Computed values

MACE-MPA-0 (machine-learned potential) predicts that a neutral O vacancy (site 2 of 5) in PbBAsO5 in P31 (24-atom cell, from the pure elements) has a formation energy of 2.39 eV. r2SCAN+D3(BJ) gives a neutral H interstitial in Cd3InAlO6 in R3m (33-atom cell, from the pure elements) (remark: doubtful: it includes the strain energy of another functional's geometry) a formation energy of -0.07 eV.